Q: What does MVS give for the (110) surface of HfTiNbPd (P4mm) (11.5 Å film)?
A: The DOS within ~0.2 eV of EF is 1.109 states/eV per atom.

Task: estimate the r2SCAN result for a substitutional N impurity at the Se site in Ti5Se4 (I4/m, no. 87) (1 in every 12 substituted).
Answer: cell parameter a 9.707 Å, lattice parameter c 3.434 Å, average of the 6 shortest interatomic distances from the doping site 2.270 Å and change in cell volume per atom -1.228 %

Q: What does HSE06 give for a neutral Hf vacancy (3-fold site) in GaHf4N2 (P2_1/m, no. 11) (28 atoms per supercell)?
A: The DOS within ~0.4 eV of EF is 0.252 states/eV per atom.

Q: What does r2SCAN give for Sn substituting for Mg in Mg2C (Fm-3m) (1 in 32)?
A: The substitutional energy is 3.58 eV.

Q: What does PBEsol give for Sn2Co4YGe4 (I-42m, no. 121)?
A: The minimum optical phonon frequency ω_min at the Γ point (imaginary modes negative) is 65.71 cm⁻¹.

Q: What does SevenNet-l3i5 (machine-learned potential) give for P substituting for Te (5-fold site) in Na2PtTe2 (Cmc21) (1 in 12)?
A: The substitutional energy is 0.37 eV.

Q: What does GAM give for a (100) slab of potassium cuprate(III) (Cmcm, no. 63) (d_slab = 6.7 Å) (remark: doubtful: the gap is so narrow that the bands may be crossed or inverted)?
A: The calculated smallest valence-to-conduction band gap at the same k-point is 0.442 eV.

Q: What does HSE06 give for a (010)-oriented Rh2SrB2 surface (Fddd, no. 70) (d_slab = 9.3 Å)?
A: The DOS within ~0.2 eV of EF is 0.336 states/eV per atom.

Q: What does r2SCAN give for Sn substituting for Al (13-fold site) in Zr5Al4 (P63/mcm) (1 in 16)?
A: The DOS within ~0.4 eV of EF is 0.804 states/eV per atom.

Q: What does PBEsol give for Au3AgGeSb3 (Pm-3m, no. 221) (remark: doubtful: the cell and its end members may not have kept one structure)?
A: The excess enthalpy over a mechanical mixture of Pm-3m Au4GeSb3 and Pm-3m Ag4GeSb3 is 1.970 meV per atom.

When NaMnCl3 (R-3) is measured, a = 6.591, c = 18.627 Å (ilmenite type, single crystal, single-crystal X-ray diffraction).
Q: What does r2SCAN give for sodium manganese trichloride (R-3, no. 148)?
A: The cell parameter a is 6.576 Å and the lattice parameter c is 18.59 Å.

Task: estimate the PBEsol result for a (001)-oriented Nb2TiSi6 surface (C222, no. 21) (d_slab = 6.6 Å).
Answer: surface energy σ 2.47 J m⁻²

Task: estimate the rMS-RPBEl result for a (010)-oriented AuCoHf2 surface (P2_1/m, no. 11) (d_slab = 4.2 Å) (remark: doubtful: it includes the strain energy of another functional's geometry).
Answer: surface energy σ 1.83 J m⁻²

Task: estimate the HSE06 result for neutral Mg on the Pd site in Ag2PdMg4 (R-3m, no. 166) (28-atom supercell, elemental reference states) (remark: doubtful: it includes the strain energy of another functional's geometry).
Answer: energy of formation 1.86 eV

Task: estimate the HSE06 result for a (010)-oriented CuLaSrSe3 surface (P2_1/m, no. 11) (d_slab = 6.2 Å).
Answer: conduction band minimum below the vacuum level 2.93 eV

Task: estimate the BEEF-vdW result for Ge substituting for Al in AlVO4 (F-43m) (1 in 8) (remark: doubtful: it includes the strain energy of another functional's geometry).
Answer: substitutional energy 5.22 eV